Simulation summary

[Stillinger-Weber (force field)] CdZnHg2STe3 (space group Amm2), -1.6% biaxial strain in the (001) plane: lowest q = 0 optical phonon frequency ν_opt (minus sign if imaginary) = 43.66 1/cm
[r2SCAN] LaPdP (space group P63/mmc): lowest q = 0 optical phonon frequency ν_opt (minus sign if imaginary) = 78.10 1/cm
[r2SCAN] Pb3ZnSeTe3 (space group Pm): lowest q = 0 optical phonon frequency ν_opt (minus sign if imaginary) = 26.88 1/cm
[rVV10] orthorhombic CuGeO3, -0.5% uniaxial strain parallel to [010] (remark: not the ground state): lowest q = 0 optical phonon frequency ν_opt (minus sign if imaginary) = 58.30 1/cm
[MACE-MPA-0 (machine-learned potential)] Rb2YScS4 (rubidium yttrium scandium sulfide) (space group P2/m): lowest q = 0 optical phonon frequency ν_opt (minus sign if imaginary) = 59.63 1/cm
[r2SCAN] BaV2PdO8 (barium vanadium palladium oxide) (space group P-3), +1% (11-20) biaxial strain: lowest q = 0 optical phonon frequency ν_opt (minus sign if imaginary) = 72.72 1/cm, orientationally averaged electronic relative permittivity εr,∞ = 5.199, long-wavelength index of refraction (isotropic average) = 2.280
[MACE-MPA-0 (machine-learned potential)] Sr2Ru4Si3Ge (space group Amm2), under 7.5 GPa pressure: lowest q = 0 optical phonon frequency ν_opt (minus sign if imaginary) = 107.5 1/cm
[r2SCAN+D3(BJ)] K2SrSnS4 (potassium strontium tin sulfide) (space group I-42m), -4.5% (001) biaxial strain: lowest q = 0 optical phonon frequency ν_opt (minus sign if imaginary) = 80.19 1/cm, orientationally averaged electronic relative permittivity εr,∞ = 4.589, long-wavelength index of refraction (isotropic average) = 2.142, signed birefringence (nε − nω) = 0.070
[vdW-DF2] CuCNTe (space group P6_3mc): lowest q = 0 optical phonon frequency ν_opt (minus sign if imaginary) = 12.85 1/cm
[PET-MAD-S 1.6 (machine-learned potential)] D023 Pd3In, +1% (100) biaxial strain: lowest q = 0 optical phonon frequency ν_opt (minus sign if imaginary) = 86.04 1/cm
[PET-OMat-S (machine-learned potential)] In6PSb5 (space group C222), at 1.5 GPa: lowest q = 0 optical phonon frequency ν_opt (minus sign if imaginary) = 33.41 1/cm
[PBEsol] CsO3Cl (space group R3m): lowest q = 0 optical phonon frequency ν_opt (minus sign if imaginary) = 71.96 1/cm